ordered Mg₀.₆Zn₀.₄O (C2/m), (100) surface, 17.3 Å film / MACE-MPA-0 (machine-learned potential) / surface energy γ 2.1 J/m2
ordered InP₀.₆As₀.₄ (Cm), (010) surface, 8.6 Å film / PBE+D3(BJ) (remark: doubtful: it includes the strain energy of another functional's geometry) / surface energy γ 0.7 J/m2
B1 InN, (001) surface, 7.1 Å film / PBE / surface energy γ 0.7 J/m2
InAlPAs (R3m), (11-20) surface, 4.1 Å film / SevenNet-0 (machine-learned potential) / surface energy γ 0.5 J/m2
TiSi2-type TiGe₂, (100) surface, 4.9 Å film / LDA / surface energy γ 1.3 J/m2
ZnO, (101̄0) surface, 5.6 Å film / LDA / surface energy γ 1.3 J/m2
TaWMo (I4mm), (110) surface, 4.5 Å film / EAM (force field) / surface energy γ 2.2 J/m2
C54 TiSi₂ (Fddd), (010) surface, 12.3 Å film / MACE-MPA-0 (machine-learned potential) / surface energy γ 2.0 J/m2